Simulation summary

At the HSE level, Ag6AsPSe8 [Pm] (remark: doubtful: it includes the strain energy of another functional's geometry) shows a mixing energy relative to Ag3PSe4 and Ag3AsSe4 in the Pmn21 structure of 0.497 meV per atom.